Calculated properties

We ran PBE on tetragonal Ti$_{5}$Te$_{4}$ [I4/m, #87] (pressure: 4 GPa) and found that its change in volume is -4.985 %.

When monoclinic Ge$_{7}$Si$_{5}$ [Cm, #8] is calculated with PBEsol, the computed smallest direct gap is 0.600 eV.

We ran PBE on TlBiS2 [R-3m] (-0.75% biaxial strain in the (0001) plane) and found that its lowest optical phonon at the zone centre (negative if imaginary) is 36.91 cm⁻¹.

When hexagonal ordered Mg$_{0.5}$Zn$_{0.5}$ [P6$_{3}$/mmc, #194] is calculated with PBE, the volume is 18.2 Å³ per atom.